Relaxed structures from a DFT study of interstitial N at the threading edge (a-type) dislocation in GaN (P63mc)

They can include metastable forms and reference structures, such as a clean host or a free molecule. Learned potentials proposed many of the starting structures, and made any amorphous part.

The defect in the dipole's cell (Ga340N341, charge +2, net moment 1 μB), relaxed in r2SCAN:
681
Lattice="27.1075 0 -0.0001 1.6682 27.6389 -0.0003 0 0 10.3674" pbc="T T T"
Ga 19.431 0.193 0.013
Ga 22.785 0.18 0.002
Ga 26.186 0.324 0.001
Ga 16.034 0.358 0.013
Ga 2.496 0.522 0
Ga 12.643 0.548 0.01
Ga 5.898 0.689 0.002
Ga 9.26 0.702 0.006
Ga 21.124 2.895 0.003
Ga 24.442 2.932 -0.001
Ga 17.808 2.957 0.005
Ga 14.449 3.114 0.003
Ga 11.043 3.319 0.001
Ga 7.586 3.463 0.002
Ga 19.518 5.641 -0.001
Ga 18.043 8.447 0.002
Ga 21.166 8.378 0.001
Ga 14.961 8.591 0.001
Ga 22.721 11.148 0.001
Ga 19.652 11.189 0.006
Ga 16.622 11.342 0.004
Ga 13.632 11.544 -0.001
Ga 21.198 13.918 0.008
Ga 18.193 14.089 0.01
Ga 15.211 14.304 0.006
Ga 12.231 14.519 0.001
Ga 22.734 16.609 0.008
Ga 19.754 16.798 0.021
Ga 16.791 17.064 0.019
Ga 13.791 17.255 0.011
Ga 10.741 17.378 0.003
Ga 15.436 19.987 0.024
Ga 12.344 20.114 0.011
Ga 9.213 20.169 0.002
Ga 17.338 22.655 0.028
Ga 14.09 22.808 0.015
Ga 7.605 22.904 -0.001
Ga 10.848 22.895 0.006
Ga 22.759 25.045 0.021
Ga 19.268 25.253 0.032
Ga 15.891 25.428 0.02
Ga 5.917 25.576 -0.001
Ga 9.239 25.632 0.004
Ga 12.55 25.578 0.01
Ga 21.368 19.377 0.083
Ga 18.466 19.805 0.051
Ga 20.521 22.537 0.095
N 24.167 19.824 1.838
N 21.167 8.388 1.95
N 24.299 8.406 1.947
N 27.41 8.52 1.943
N 14.957 8.609 1.949
N 3.34 8.735 1.935
N 11.945 8.822 1.935
N 6.172 9.139 1.891
N 9.129 9.203 1.883
N 19.663 11.219 1.946
N 22.719 11.174 1.941
N 25.769 11.257 1.936
N 16.635 11.369 1.948
N 1.662 11.469 1.933
N 13.642 11.571 1.941
N 4.599 11.77 1.919
N 10.706 11.841 1.921
N 7.644 11.925 1.915
N 21.214 13.973 1.94
N 24.229 13.988 1.928
N 18.215 14.127 1.949
N 27.203 14.209 1.929
N 15.231 14.334 1.948
N 3.071 14.457 1.927
N 12.249 14.544 1.938
N 6.109 14.627 1.928
N 9.195 14.653 1.931
N 22.746 16.725 1.923
N 19.78 16.864 1.95
N 25.648 16.95 1.92
N 1.532 17.166 1.927
N 4.567 17.343 1.933
N 7.655 17.416 1.937
N 10.749 17.393 1.944
N 21.382 19.576 1.946
N 27.047 19.854 1.916
N 2.965 20.047 1.932
N 6.077 20.149 1.941
N 9.216 20.173 1.948
N 24.787 22.146 1.891
N 28.176 22.65 1.934
N 4.349 22.813 1.947
N 19.437 0.144 1.982
N 22.777 0.132 1.971
N 16.044 0.315 1.978
N 26.164 0.264 1.966
N 2.485 0.48 1.964
N 12.649 0.513 1.975
N 5.893 0.663 1.971
N 9.26 0.678 1.975
N 17.813 2.926 1.97
N 21.124 2.866 1.966
N 24.436 2.899 1.963
N 0.694 3.029 1.963
N 14.453 3.082 1.969
N 4.117 3.235 1.967
N 11.044 3.283 1.972
N 7.584 3.45 1.983
N 19.518 5.631 1.96
N 22.767 5.612 1.958
N 16.255 5.726 1.963
N 26.036 5.674 1.957
N 2.25 5.823 1.96
N 12.941 5.896 1.964
N 5.667 6.096 1.972
N 9.525 6.171 1.972
N 18.044 8.46 1.952
N 16.813 17.094 1.96
N 13.807 17.278 1.952
N 18.477 19.836 1.983
N 15.441 20.004 1.966
N 12.347 20.121 1.956
N 20.61 22.44 2
N 17.338 22.641 1.982
N 14.088 22.797 1.97
N 7.605 22.892 1.954
N 10.848 22.886 1.961
N 22.75 24.962 1.997
N 26.185 25.095 1.967
N 19.29 25.192 1.994
N 2.536 25.381 1.958
N 15.899 25.396 1.981
N 5.911 25.55 1.961
N 9.237 25.612 1.966
N 12.554 25.555 1.972
N 23.872 21.143 2.232
Ga 19.457 2.017 2.599
Ga 22.784 2.004 2.595
Ga 26.144 2.123 2.591
Ga 16.095 2.164 2.601
Ga 2.447 2.322 2.594
Ga 12.704 2.358 2.601
Ga 5.883 2.521 2.6
Ga 9.287 2.54 2.602
Ga 21.137 4.719 2.594
Ga 24.415 4.75 2.591
Ga 17.863 4.778 2.595
Ga 0.623 4.872 2.59
Ga 14.553 4.924 2.595
Ga 4.014 5.071 2.596
Ga 11.166 5.125 2.598
Ga 7.57 5.313 2.636
Ga 19.582 7.475 2.595
Ga 22.74 7.455 2.593
Ga 25.895 7.514 2.591
Ga 1.909 7.649 2.591
Ga 16.445 7.569 2.596
Ga 13.354 7.719 2.595
Ga 4.941 7.863 2.593
Ga 10.356 7.927 2.591
Ga 21.178 10.22 2.595
Ga 24.27 10.238 2.591
Ga 18.101 10.297 2.597
Ga 27.337 10.355 2.588
Ga 15.067 10.451 2.595
Ga 3.237 10.574 2.584
Ga 12.075 10.659 2.588
Ga 6.16 10.934 2.585
Ga 9.158 10.984 2.584
Ga 19.668 13.041 2.599
Ga 22.725 12.989 2.593
Ga 25.78 13.077 2.586
Ga 16.656 13.205 2.598
Ga 1.666 13.303 2.581
Ga 13.669 13.41 2.593
Ga 4.637 13.579 2.584
Ga 10.694 13.646 2.59
Ga 7.66 13.721 2.586
Ga 21.212 15.774 2.6
Ga 24.262 15.781 2.589
Ga 18.219 15.95 2.609
Ga 27.229 16.032 2.575
Ga 15.244 16.171 2.602
Ga 3.104 16.275 2.582
Ga 6.132 16.44 2.586
Ga 12.243 16.366 2.596
Ga 9.196 16.468 2.59
Ga 22.792 18.492 2.587
Ga 19.828 18.663 2.638
Ga 25.68 18.745 2.575
Ga 16.883 18.927 2.62
Ga 1.522 18.984 2.582
Ga 13.852 19.108 2.605
Ga 4.555 19.167 2.584
Ga 7.654 19.241 2.589
Ga 10.766 19.218 2.595
Ga 26.679 21.623 2.555
Ga 15.647 21.827 2.614
Ga 2.776 21.863 2.573
Ga 6.005 21.976 2.584
Ga 9.225 22.003 2.592
Ga 12.437 21.951 2.6
Ga 24.504 24.178 2.581
Ga 20.931 24.272 2.648
Ga 17.52 24.471 2.621
Ga 28.006 24.468 2.582
Ga 4.272 24.644 2.586
Ga 14.179 24.633 2.606
Ga 7.59 24.728 2.591
Ga 10.88 24.723 2.597
Ga 22.774 26.888 2.604
Ga 19.36 27.046 2.613
Ga 26.164 26.994 2.582
Ga 2.492 27.219 2.589
Ga 15.963 27.237 2.607
Ga 5.895 27.393 2.592
Ga 12.587 27.403 2.601
Ga 9.247 27.46 2.596
Ga 7.669 8.436 2.716
Ga 21.915 21.255 2.75
Ga 18.844 21.632 2.66
N 24.413 4.766 4.549
N 0.62 4.898 4.548
N 19.585 7.473 4.542
N 22.738 7.456 4.54
N 25.889 7.514 4.536
N 1.894 7.643 4.53
N 16.456 7.561 4.541
N 13.38 7.704 4.534
N 4.913 7.84 4.522
N 10.398 7.897 4.519
N 7.679 8.142 4.511
N 21.177 10.212 4.537
N 24.273 10.23 4.532
N 18.096 10.282 4.538
N 27.346 10.341 4.528
N 15.065 10.432 4.537
N 3.249 10.556 4.524
N 12.072 10.639 4.527
N 6.179 10.89 4.503
N 9.148 10.945 4.5
N 19.655 13.021 4.535
N 22.727 12.978 4.529
N 25.797 13.061 4.522
N 16.645 13.185 4.539
N 1.686 13.284 4.522
N 13.658 13.39 4.535
N 4.654 13.559 4.517
N 10.683 13.625 4.522
N 7.664 13.701 4.514
N 21.193 15.739 4.524
N 24.274 15.758 4.512
N 18.213 15.932 4.546
N 27.244 16.014 4.514
N 15.24 16.154 4.546
N 3.11 16.267 4.522
N 6.136 16.429 4.524
N 12.237 16.351 4.536
N 9.194 16.456 4.528
N 22.744 18.414 4.483
N 25.622 18.733 4.496
N 1.477 18.99 4.523
N 4.541 19.162 4.529
N 7.65 19.237 4.535
N 10.767 19.212 4.542
N 26.588 21.671 4.514
N 2.751 21.871 4.534
N 5.996 21.982 4.543
N 9.226 22.009 4.549
N 24.535 24.232 4.535
N 28.001 24.501 4.547
N 4.268 24.664 4.549
N 26.179 27.057 4.547
N 19.457 2.03 4.563
N 22.785 2.024 4.559
N 16.099 2.182 4.564
N 26.15 2.164 4.552
N 2.449 2.357 4.557
N 12.708 2.383 4.565
N 5.885 2.544 4.568
N 9.288 2.56 4.572
N 21.138 4.729 4.552
N 17.867 4.789 4.554
N 14.563 4.938 4.554
N 4.011 5.1 4.558
N 11.175 5.146 4.561
N 7.577 5.324 4.593
N 19.842 18.644 4.557
N 16.902 18.915 4.562
N 13.86 19.098 4.552
N 22.059 21.22 4.628
N 18.926 21.64 4.616
N 15.68 21.83 4.576
N 12.449 21.955 4.559
N 20.963 24.255 4.611
N 17.543 24.482 4.585
N 14.191 24.647 4.57
N 7.59 24.744 4.553
N 10.884 24.737 4.56
N 22.776 26.898 4.574
N 19.369 27.055 4.578
N 2.494 27.257 4.553
N 15.97 27.258 4.571
N 5.896 27.419 4.558
N 12.589 27.423 4.567
N 9.249 27.48 4.562
Ga 19.428 0.189 5.195
Ga 22.784 0.184 5.191
Ga 26.195 0.339 5.184
Ga 16.038 0.351 5.199
Ga 2.5 0.526 5.184
Ga 12.644 0.547 5.194
Ga 5.899 0.69 5.186
Ga 9.26 0.702 5.19
Ga 21.123 2.895 5.186
Ga 24.443 2.935 5.183
Ga 17.808 2.956 5.188
Ga 0.705 3.075 5.181
Ga 14.45 3.112 5.188
Ga 4.124 3.275 5.182
Ga 11.043 3.319 5.185
Ga 7.587 3.464 5.186
Ga 19.517 5.641 5.183
Ga 22.767 5.625 5.181
Ga 16.257 5.736 5.181
Ga 26.036 5.689 5.177
Ga 2.25 5.841 5.173
Ga 12.947 5.906 5.174
Ga 5.674 6.121 5.17
Ga 9.521 6.207 5.168
Ga 18.043 8.447 5.185
Ga 21.166 8.379 5.184
Ga 24.3 8.397 5.181
Ga 27.412 8.506 5.179
Ga 14.961 8.591 5.184
Ga 3.339 8.714 5.178
Ga 11.956 8.798 5.179
Ga 6.212 9.082 5.161
Ga 9.107 9.148 5.156
Ga 22.721 11.149 5.185
Ga 19.652 11.191 5.188
Ga 25.783 11.231 5.18
Ga 16.623 11.343 5.187
Ga 1.681 11.44 5.175
Ga 13.633 11.544 5.183
Ga 4.626 11.739 5.172
Ga 10.69 11.811 5.175
Ga 7.65 11.899 5.171
Ga 21.198 13.924 5.189
Ga 24.244 13.942 5.183
Ga 18.196 14.093 5.193
Ga 27.233 14.167 5.175
Ga 15.212 14.304 5.19
Ga 3.098 14.433 5.175
Ga 12.232 14.519 5.185
Ga 6.125 14.608 5.176
Ga 9.192 14.635 5.179
Ga 22.725 16.625 5.172
Ga 19.763 16.821 5.209
Ga 25.686 16.865 5.177
Ga 1.552 17.147 5.178
Ga 16.796 17.065 5.202
Ga 4.582 17.327 5.178
Ga 13.793 17.255 5.195
Ga 7.659 17.405 5.181
Ga 10.742 17.378 5.187
Ga 21.37 19.538 5.244
Ga 18.477 19.81 5.224
Ga 27.012 19.859 5.185
Ga 2.96 20.038 5.181
Ga 15.441 19.99 5.207
Ga 6.076 20.145 5.182
Ga 12.345 20.114 5.194
Ga 9.215 20.169 5.186
Ga 17.357 22.65 5.224
Ga 28.209 22.684 5.186
Ga 4.357 22.83 5.181
Ga 14.091 22.808 5.201
Ga 7.608 22.904 5.184
Ga 10.849 22.896 5.191
Ga 22.739 25.039 5.211
Ga 19.29 25.219 5.219
Ga 26.272 25.252 5.189
Ga 2.563 25.431 5.184
Ga 15.896 25.424 5.205
Ga 5.921 25.578 5.184
Ga 9.24 25.633 5.188
Ga 12.552 25.578 5.194
Ga 24.074 19.421 5.303
Ga 20.715 22.414 5.288
Ga 25.065 22.58 5.313
N 26.183 0.298 7.148
N 2.49 0.486 7.148
N 21.122 2.872 7.15
N 24.439 2.907 7.147
N 0.701 3.04 7.146
N 19.516 5.632 7.144
N 22.767 5.613 7.141
N 16.254 5.726 7.146
N 26.038 5.676 7.141
N 2.253 5.827 7.144
N 12.942 5.894 7.148
N 21.166 8.385 7.133
N 24.3 8.404 7.13
N 18.042 8.457 7.135
N 27.412 8.519 7.126
N 14.956 8.608 7.132
N 3.341 8.736 7.119
N 11.945 8.821 7.119
N 6.173 9.14 7.074
N 9.129 9.203 7.067
N 19.658 11.208 7.129
N 22.719 11.165 7.124
N 25.772 11.25 7.119
N 16.633 11.368 7.131
N 1.664 11.467 7.117
N 13.641 11.571 7.125
N 4.599 11.772 7.103
N 10.706 11.841 7.105
N 7.644 11.926 7.098
N 21.202 13.942 7.121
N 24.233 13.965 7.112
N 18.212 14.123 7.133
N 27.207 14.204 7.114
N 15.229 14.334 7.132
N 3.071 14.462 7.112
N 12.248 14.545 7.122
N 6.109 14.628 7.111
N 9.195 14.654 7.115
N 22.722 16.626 7.087
N 19.778 16.853 7.142
N 25.656 16.927 7.106
N 16.811 17.096 7.145
N 1.525 17.176 7.114
N 4.565 17.345 7.117
N 13.806 17.279 7.135
N 7.654 17.417 7.121
N 10.748 17.393 7.127
N 24.029 19.648 7.141
N 26.997 19.881 7.105
N 2.949 20.048 7.119
N 15.445 20.003 7.149
N 6.071 20.148 7.126
N 12.349 20.121 7.139
N 9.215 20.172 7.132
N 24.871 22.455 7.148
N 28.172 22.654 7.132
N 4.346 22.812 7.134
N 7.606 22.891 7.139
N 10.853 22.884 7.146
N 26.238 25.203 7.147
N 2.545 25.39 7.142
N 5.913 25.55 7.145
N 19.437 0.155 7.163
N 22.783 0.153 7.158
N 16.052 0.306 7.163
N 12.653 0.508 7.159
N 5.895 0.663 7.155
N 9.262 0.677 7.159
N 17.812 2.929 7.153
N 14.454 3.078 7.153
N 4.12 3.237 7.151
N 11.046 3.281 7.156
N 7.586 3.449 7.167
N 5.669 6.096 7.156
N 9.526 6.17 7.156
N 21.383 19.562 7.175
N 18.48 19.833 7.16
N 17.401 22.623 7.183
N 14.107 22.792 7.158
N 22.771 25.011 7.179
N 19.323 25.163 7.185
N 15.913 25.385 7.167
N 9.24 25.61 7.15
N 12.559 25.552 7.157
N 20.838 22.358 7.259
Ga 19.455 2.021 7.782
Ga 22.784 2.016 7.778
Ga 26.153 2.142 7.777
Ga 16.098 2.159 7.783
Ga 2.451 2.326 7.779
Ga 12.707 2.355 7.785
Ga 5.884 2.521 7.783
Ga 9.289 2.539 7.785
Ga 21.135 4.722 7.777
Ga 17.861 4.779 7.778
Ga 24.415 4.755 7.775
Ga 0.627 4.878 7.775
Ga 14.553 4.921 7.778
Ga 4.016 5.073 7.78
Ga 11.167 5.123 7.781
Ga 7.571 5.313 7.82
Ga 19.581 7.474 7.779
Ga 22.74 7.455 7.777
Ga 25.897 7.515 7.775
Ga 16.443 7.567 7.779
Ga 1.911 7.651 7.775
Ga 13.353 7.718 7.778
Ga 4.941 7.863 7.776
Ga 10.356 7.926 7.775
Ga 21.176 10.216 7.779
Ga 24.271 10.234 7.775
Ga 18.097 10.292 7.781
Ga 27.34 10.353 7.772
Ga 15.065 10.451 7.779
Ga 3.238 10.574 7.768
Ga 12.075 10.659 7.771
Ga 6.16 10.935 7.768
Ga 9.158 10.984 7.767
Ga 19.658 13.026 7.782
Ga 22.724 12.979 7.776
Ga 25.786 13.069 7.77
Ga 16.652 13.204 7.781
Ga 1.669 13.302 7.765
Ga 13.668 13.411 7.776
Ga 4.636 13.582 7.768
Ga 10.694 13.647 7.773
Ga 7.66 13.721 7.77
Ga 21.192 15.733 7.784
Ga 24.267 15.761 7.766
Ga 18.214 15.948 7.787
Ga 27.228 16.031 7.764
Ga 15.243 16.173 7.785
Ga 3.099 16.283 7.766
Ga 6.13 16.442 7.77
Ga 12.243 16.367 7.779
Ga 9.195 16.468 7.774
Ga 22.726 18.372 7.755
Ga 19.84 18.669 7.797
Ga 25.61 18.757 7.756
Ga 16.893 18.933 7.798
Ga 1.479 19.004 7.762
Ga 13.856 19.11 7.787
Ga 4.542 19.17 7.768
Ga 7.651 19.242 7.772
Ga 10.766 19.219 7.779
Ga 22.507 21.131 7.759
Ga 18.988 21.616 7.786
Ga 26.575 21.675 7.75
Ga 15.684 21.823 7.788
Ga 2.759 21.868 7.764
Ga 6.002 21.976 7.769
Ga 9.227 22.003 7.776
Ga 12.447 21.95 7.782
Ga 20.996 24.218 7.799
Ga 24.557 24.255 7.762
Ga 17.546 24.458 7.796
Ga 28.006 24.483 7.764
Ga 4.273 24.645 7.771
Ga 14.188 24.629 7.788
Ga 7.591 24.728 7.775
Ga 10.883 24.722 7.781
Ga 22.775 26.904 7.784
Ga 19.375 27.029 7.785
Ga 26.187 27.043 7.78
Ga 2.497 27.228 7.775
Ga 15.97 27.23 7.788
Ga 5.896 27.394 7.776
Ga 12.59 27.4 7.784
Ga 9.248 27.459 7.78
Ga 7.669 8.437 7.899
N 19.456 2.033 9.748
N 22.785 2.023 9.744
N 16.099 2.185 9.746
N 26.149 2.157 9.74
N 2.448 2.355 9.741
N 12.708 2.383 9.749
N 21.138 4.729 9.736
N 17.867 4.79 9.737
N 24.413 4.765 9.733
N 0.62 4.896 9.733
N 14.562 4.939 9.738
N 4.011 5.099 9.742
N 11.175 5.146 9.745
N 19.585 7.473 9.726
N 22.739 7.455 9.724
N 25.889 7.514 9.72
N 1.894 7.642 9.714
N 16.456 7.561 9.725
N 13.379 7.704 9.717
N 4.912 7.84 9.705
N 10.398 7.897 9.703
N 7.678 8.142 9.694
N 21.176 10.211 9.721
N 24.274 10.229 9.716
N 18.096 10.281 9.723
N 27.346 10.34 9.712
N 15.064 10.432 9.721
N 3.248 10.556 9.708
N 12.071 10.639 9.711
N 6.178 10.89 9.687
N 9.147 10.945 9.684
N 19.653 13.018 9.721
N 22.727 12.975 9.713
N 25.797 13.059 9.707
N 16.643 13.185 9.723
N 1.684 13.285 9.707
N 13.657 13.39 9.719
N 4.653 13.56 9.7
N 10.682 13.626 9.705
N 7.663 13.701 9.698
N 21.195 15.732 9.716
N 24.273 15.754 9.697
N 18.206 15.93 9.726
N 27.233 16.017 9.704
N 15.238 16.154 9.729
N 3.107 16.268 9.705
N 6.134 16.43 9.708
N 12.236 16.351 9.72
N 9.193 16.456 9.712
N 22.734 18.376 9.684
N 19.819 18.647 9.734
N 25.609 18.722 9.687
N 16.901 18.918 9.746
N 1.467 18.992 9.704
N 13.859 19.098 9.735
N 4.535 19.164 9.713
N 7.648 19.237 9.719
N 10.766 19.213 9.726
N 23.088 21.274 9.653
N 26.532 21.67 9.716
N 2.729 21.874 9.725
N 5.989 21.983 9.727
N 9.224 22.009 9.733
N 12.451 21.954 9.741
N 27.987 24.5 9.731
N 4.262 24.664 9.734
N 7.588 24.744 9.737
N 10.884 24.737 9.743
N 26.176 27.039 9.75
N 2.49 27.252 9.738
N 5.895 27.418 9.742
N 9.248 27.479 9.746
N 5.884 2.543 9.752
N 9.288 2.559 9.755
N 7.577 5.323 9.777
N 18.962 21.621 9.769
N 15.687 21.825 9.753
N 20.977 24.256 9.782
N 24.53 24.257 9.754
N 17.548 24.48 9.767
N 14.192 24.646 9.752
N 22.769 26.903 9.761
N 19.372 27.065 9.755
N 15.971 27.258 9.753
N 12.59 27.422 9.75
Ga 24.689 22.377 10.148
Ga 24.037 19.641 10.185
Ga 6.212 9.082 10.344
Ga 9.107 9.148 10.339
Ga 25.67 16.892 10.347
Ga 26.991 19.861 10.343
Ga 28.145 22.672 10.34
Ga 0.703 3.07 10.365
Ga 4.123 3.274 10.366
Ga 22.767 5.624 10.365
Ga 16.257 5.737 10.365
Ga 26.036 5.688 10.361
Ga 2.249 5.84 10.357
Ga 12.946 5.907 10.358
Ga 5.673 6.121 10.353
Ga 9.52 6.207 10.352
Ga 24.3 8.396 10.365
Ga 27.412 8.506 10.363
Ga 3.339 8.714 10.362
Ga 11.956 8.798 10.363
Ga 25.783 11.23 10.364
Ga 1.68 11.441 10.359
Ga 4.626 11.74 10.355
Ga 10.689 11.811 10.359
Ga 7.65 11.899 10.355
Ga 24.246 13.941 10.364
Ga 27.23 14.173 10.356
Ga 3.097 14.434 10.357
Ga 6.124 14.608 10.359
Ga 9.191 14.635 10.362
Ga 1.545 17.15 10.355
Ga 4.579 17.329 10.361
Ga 7.657 17.405 10.364
Ga 2.95 20.04 10.357
Ga 6.072 20.145 10.363
Ga 4.342 22.828 10.359
Ga 26.228 25.196 10.363
Ga 2.549 25.421 10.363
